Within HSE06 hybrid DFT, a H–H defect pair (Hᵢ–Hᵢ) in θ-alumina (charge +1, spin 1/2, about C1 symmetry, nucleus: O with 4 Al at 1.82 to 2.00 Å, 2.25 Å from the atom with the most spin) (remark: this charge is never the stable one) is found to have a spin-up minus spin-down p occupation in the atom's PAW sphere of 0.022 electrons. Within HSE06 hybrid DFT, a Si–Ge defect pair (SiAl–GeAl) in wurtzite aluminum nitride (charge -1, spin 1/2, about Cs symmetry, nucleus: N with 4 Al at 1.87 to 1.91 Å, 3.39 Å from the atom with the most spin, mean of 2 alike) (remark: this charge is never the stable one) is found to have a spin-up minus spin-down p occupation in the atom's PAW sphere of 0.012 electrons. Within HSE06 hybrid DFT, a Sc–N defect pair (ScHf–NO) in polar orthorhombic hafnium oxide (space group Pca2₁, No. 29) (charge +1, spin 1/2, on the O site with 3 Hf at a mean 2.10 Å, about C1 symmetry, nucleus: N with 1 O at 1.39 Å, 1 Sc at 2.08 Å and 1 Hf at 2.19 Å, part of the defect and with the most spin) (remark: the electron may be partly the host's own) is found to have a spin-up minus spin-down p occupation in the atom's PAW sphere of 0.519 electrons.